Simulation summary

formula  symmetry  system  method  remark  result  experiment
Bi4(P2Se6)3  P-1  Cl on Se's site, site 2i at 0.17 0.78 0.3  HSE06  -  (1+/1-) transition level above the valence band 1.53 eV; (1+/1-) transition level below the conduction band 0.52 eV  -
Pd3In  Pm-3m  (111) surface, ending in Pd3In over Pd3In  r2SCAN  -  displacement of surface palladium atoms away from the middle of the slab -0.06 Å; displacement of surface indium atoms away from the middle of the slab 0.01 Å  -
Ni0.75Mg0.25PdF6  R-3  chemically disordered alloy  HSE06  -  calculated electronic band gap 3.37 eV  -
(001) NbSbF10 surface  P-1  top layer F, then F and F, from the bulk band edges  r2SCAN+rVV10  -  VBM depth below vacuum 10.69 eV  -
(010) TiAsSe surface  Immm  top layer half a layer of As, then TiSe  r2SCAN  -  surface formation energy 0.59 J/m^2  -
Ca3Zn3Te2O12 garnet  -  F-for-O substitution, Δμ at the growth limit of lowest defect ΔH_f  r2SCAN with HSE06 band edges  further charges may be stable  ΔE_f(q = +1) with the Fermi energy at the VBM -1.69 eV; ΔE_f(q = 0) with the Fermi energy at the VBM 1.66 eV; ΔE_f(q = -1) with the Fermi energy at the VBM 4.97 eV  -
CaV4O10  Pmm2  -  r2SCAN  -  shortest V–O distance 1.58 Å; shortest Ca–O distance 2.33 Å  -
BaGe4O9  P321  native Ge interstitial  HSE06  further charges may be stable  (4+/2+) transition level above the valence band 2.47 eV; (4+/2+) transition level below the conduction band 2.72 eV; (2+/0) transition level above the valence band 4.14 eV; (2+/0) transition level below the conduction band 1.06 eV  -
Ge2Te3  R-3m  -  r2SCAN+rVV10  -  E_exf per unit area 22.3 meV Å⁻²; energy per atom required to isolate a layer from the bulk 61 meV per atom; E_exf (lower-energy stacking) 24.4 meV Å⁻²; monolayer density of states at the Fermi level 0.48 per eV per atom; single-layer work function Φ 4.97 eV  -
BaSiO3  R-3m  native O interstitial  HSE06  further charges may be stable  (0/2-) transition level above the valence band 2.39 eV; (0/2-) transition level below the conduction band 2.92 eV  -
MgSi2B12  Pnma  N-for-Si substitution, 4c site (0.08, 0.25, 0.87)  HSE06  -  (1+/0) donor level above the valence band 1.34 eV; (1+/0) donor level below the conduction band 1.30 eV; (0/1-) acceptor level above the valence band 1.74 eV; (0/1-) acceptor level below the conduction band 0.90 eV  -
(112) TeSe surface  I4/mmm  top layer TeSe, then TeSe  r2SCAN+rVV10  -  tensile surface stress τ averaged over in-plane directions -0.5 N/m  -
(010) YAlGeO5 surface  Pbam  top layer 2 O, then Y, from the bulk band edges  r2SCAN  -  VBM depth below vacuum 8.30 eV  -
TaRu3  P-6m2  dilute Cu impurity  r2SCAN  it replaces Ta; with a chemical potential of -1.07 eV for the replaced atom  heat of solution with respect to the pure elemental solute -1.34 eV  -
cubic Y2O3  Ia-3  vacancy–Ge defect pair (V_Y–Ge_Y)  HSE06  the host may rearrange around Ge_Y–v_Y(0)  metastable (0/1-) acceptor level above the valence band 1.87 eV; metastable (0/1-) acceptor level below the conduction band 3.79 eV  -
La3CuSiS7  P6_3  S-site vacancy, 6c site (0.12, 0.59, 0.28), most favorable growth conditions for this defect  r2SCAN with HSE06 band edges  further charges may be stable  ΔE_f(q = +2) with the Fermi energy at the VBM -1.16 eV; ΔE_f(q = +1) with the Fermi energy at the VBM 0.39 eV; ΔE_f(q = 0) with the Fermi energy at the VBM 1.46 eV  -
B-V2O5  C2/c  O vacancy (v_O) diffusion, ion charge: -2, path: the easiest  r2SCAN on a learned potential's paths  -  diffusion barrier 0.91 eV  -
Sr3P14  P2_1/c  Si-for-P substitution, 4e site (0.38, 0.71, 0.73)  r2SCAN with HSE06 band edges  further charges may be stable  (1+/1-) transition level above the valence band 0.81 eV; (1+/1-) transition level below the conduction band 1.73 eV  -
Al2CS  P-4m2  S-on-C antisite  HSE06  further charges may be stable  (2+/1+) double donor level above the valence band 1.04 eV; (2+/1+) double donor level below the conduction band 0.15 eV; (1+/0) donor level above the valence band 1.15 eV; (1+/0) donor level below the conduction band 0.04 eV  -
(221) Fe5Ga3 surface  Cmmm  top layer Fe5Ga3, then Fe5Ga3  r2SCAN  -  displacement of surface gallium atoms away from the middle of the slab 0.25 Å; displacement of surface iron atoms away from the middle of the slab -0.11 Å  -
(131) PbSe surface  Cmcm  top layer PbSe, then PbSe, from the bulk band edges  HSE06  -  electron affinity χ 3.66 eV  PbSe (Fm-3m): electron affinity = 4.2 eV
(10-12) O1-LiTiS2 surface  -  top layer S, then LiTi  r2SCAN  -  workfunction 4.05 eV  -
(010) Ca5Se4S surface  Immm  top layer Ca5Se4S, then Ca5Se4S  r2SCAN+rVV10  -  surface formation energy 0.57 J/m^2  -
TaNbMn2  P4/mmm  (001) surface, ending in Mn over Ta  r2SCAN  -  workfunction 3.80 eV  -